First-principles data

Task: estimate the r²SCAN result for barium copper fluoride (BaCuF<sub>6</sub>) [R-3m, #166] (remark: has imaginary modes; may be too low, without LO-TO splitting).
Answer: highest phonon frequency 597 cm-1

Task: estimate the r²SCAN result for sodium platinum selenide (Na<sub>2</sub>PtSe<sub>2</sub>) [Cmc2<sub>1</sub>, #36].
Answer: powder d 27.7 pm/V, largest d with pump and harmonic polarised alike 49.1 pm/V and Miller ratio 0.159 pm/V